DFT results

At the r2SCAN molecular dynamics level, the recoil ejection of N from the surface of N/Mo(110) at a coverage of 14.3 atoms/nm² (kick along the outward normal to the N atom, which has 2 N-Mo bonds to the surface and is outermost, 0.84 nm² cell at 0 K, one trajectory after a recoil of 8.372 eV) shows a kinetic energy of the N along the normal (at 68.85 fs) of 0.71 eV.